DFT results

Formula & Space group & Theory & Result \\
\hline
NaTi3Sb5 & P6/mmm & r²SCAN+rVV10 & crystallographic density D$_x$ 5.36 g/cm^3; energy relative to competing phases 140 meV per atom; cohesion energy 3.69 eV atom⁻¹; total density of states (TDOS) at E$_F$ 0.51 per eV per atom \\
Ni9RuCu2 & P-3m1 & DFT-r2SCAN & crystallographic density D$_x$ 9.53 g/cm^3; energy relative to competing phases 58 meV per atom; cohesion energy 4.60 eV atom⁻¹; total density of states (TDOS) at E$_F$ 0.78 per eV per atom \\
Hf$_2$ZrGe$_2$C$_2$ & #164 & DFT-r2SCAN & crystallographic density D$_x$ 9.62 g/cm^3; energy relative to competing phases 252 meV per atom; cohesion energy 6.55 eV atom⁻¹; total density of states (TDOS) at E$_F$ 0.22 per eV per atom \\
CsPd$_{14}$AgBS$_2$ & #1 & DFT-PBEsol & crystallographic density D$_x$ 9.01 g/cm^3; energy relative to competing phases 63 meV per atom; total density of states (TDOS) at E$_F$ 0.80 per eV per atom \\
Ag$_2$HgSiSeS$_3$ & #8 & DFT-r2SCAN & crystallographic density D$_x$ 5.56 g/cm^3; energy relative to competing phases 29 meV per atom; cohesion energy 3.17 eV atom⁻¹ \\
Sr$_2$CaTi$_3$O$_9$ & #123 & DFT-r2SCAN & crystallographic density D$_x$ 4.74 g/cm^3; energy relative to competing phases 23 meV per atom; cohesion energy 6.44 eV atom⁻¹ \\
SrV$_{10}$O$_{15}$ & #64 & r²SCAN+U & crystallographic density D$_x$ 5.00 g/cm^3; energy relative to competing phases -17 meV per atom \\
Ba8La6H32Se & R-3 & r²SCAN+rVV10 & crystallographic density D$_x$ 4.54 g/cm^3; energy relative to competing phases 7 meV per atom; cohesion energy 3.32 eV atom⁻¹ \\
BiScTe$_3$ & #160 & DFT-r2SCAN & crystallographic density D$_x$ 6.33 g/cm^3; energy relative to competing phases 26 meV per atom; cohesion energy 3.46 eV atom⁻¹ \\
Na$_2$TlHf$_6$N$_9$ & #162 & DFT-PBEsol & crystallographic density D$_x$ 10.14 g/cm^3; energy relative to competing phases 65 meV per atom \\
Nb$_3$MoTe$_6$OF$_{23}$ & #1 & r²SCAN+rVV10 & crystallographic density D$_x$ 4.39 g/cm^3; energy relative to competing phases 15 meV per atom; cohesion energy 4.47 eV atom⁻¹ \\
V2TeO7 & P212121 & DFT-r2SCAN & crystallographic density D$_x$ 3.33 g/cm^3; energy relative to competing phases 19 meV per atom; cohesion energy 5.18 eV atom⁻¹ \\